Simulation summary

[r²SCAN+rVV10] orthorhombic LiTl2Cl3 (Pnma): ⟨V_Bader⟩(Li) = 3.6 Å^3, ⟨V_Bader⟩(Tl) = 30.7 Å^3, ⟨V_Bader⟩(Cl) = 31.9 Å^3
[r2SCAN] hexagonal Th3Ni5 (P-62m): optical dielectric constant (real part, 633 nm) = 5.1, imaginary permittivity ε″ at 633 nm = 22
[r2SCAN] orthorhombic Y2Au3Al5 (Ibam): V/N = 19.4 A^3/atom
[r²SCAN shifted to the HSE06 gap + spin-orbit coupling] monoclinic BaBi2B4O10 (P21/c): lowest photon energy with direct absorption coefficient α_dir ≥ 1 μm⁻¹ = 4.37 eV, calculated optical absorption onset relative to Eg = 0.08 eV, lowest photon energy with direct absorption coefficient α_dir ≥ 10 μm⁻¹ = 4.64 eV, direct optical absorption coefficient α at λ = 589 nm = 0.00 per μm, theoretical maximum power conversion efficiency of a 0.5 μm thick solar cell from direct absorption = 0.0 %